First-principles data

Task: estimate the r2SCAN+rVV10 on rev-vdW-DF2 geometries result for an ordered monolayer of the phosphonic acid C8H19O3P (R-PO(OH)2 → RPO3H* + ½ H2, R = octyl) on pristine (100) facet of Cu (surface density 5.26 molecules per nm², 2 in each cell) (remark: this kind of calculation missed its lab check; such changes were mostly too negative; a proton has passed between the heads, so the equation gives their average form).
Answer: change in work function on coating -0.91 eV